First-principles data

[r2SCAN meta-GGA] Ni7MnS16 (space group R-3) (remark: the magnetic order is undecided): magnetization M = 0.0 μB/atom
[r2SCAN meta-GGA] Rb2Y2B2TeO10 (space group P2_1/c): theoretical band gap E_g = 3.8 eV
[r2SCAN meta-GGA] LaPd3S4 (space group Pm-3n): compression modulus = 108 GPa
[r2SCAN meta-GGA] AgSbTeO6 (space group Imma): density = 5.70 g/cc, formation energy with respect to competing phases = 17 meV/atom, cohesive energy = 3.81 eV/atom
[a search for surface states (r2SCAN)] chalcopyrite ZnGeP2 (space group I-42d) (remark: may differ on a face or cut of like energy): theoretical extension of empty surface states into the gap from the conduction band edge = 0.67 eV, theoretical intrusion of filled surface bands into the bulk gap = 0.00 eV, theoretical total extent of surface states into the band gap = 0.67 eV
[r2SCAN meta-GGA] Gd3VO6 (space group Cmc2_1): density = 7.35 g/cc, formation energy with respect to competing phases = 67 meV/atom, cohesive energy = 6.80 eV/atom
[DD-r2SCANH with spin-orbit coupling] CuAu-ordered Ga2AsP (space group P-4m2): lowest direct band-to-band transition energy minus band gap in DD-r2SCANH = 0.00 eV
[r2SCAN meta-GGA] InAsSe (space group P3m1), neutral Se vacancy, Se-rich: E_form = 1.9 eV
[r2SCAN meta-GGA] Tb2PtZn(331) slab (space group Fm-3m): surface energy = 1.2 J m-2
[r2SCAN meta-GGA] Y2Ta3Ge4 (space group Pnma): modulus of rigidity (G) = 94 GPa, Young's modulus (Y) = 231 GPa
[r2SCAN meta-GGA] CaPd2Cu3(21-31) slab (space group P6/mmm): E_vac − E_F = 4.0 eV
[r2SCAN+rVV10] Sc3Hf2Sb3 (space group P6_3/mcm): elongation of the Wulff polyhedron = 1.04, flatness of the equilibrium crystal shape = 1, fraction of the Wulff shape covered by the predominant {hkl} family = 45 %, average surface energy of the equilibrium crystal shape = 1.45 J m-2, energy of formation for a particle 5 nanometres in size = -0.589 eV/atom, particle sphericity from the Wulff construction = 0.94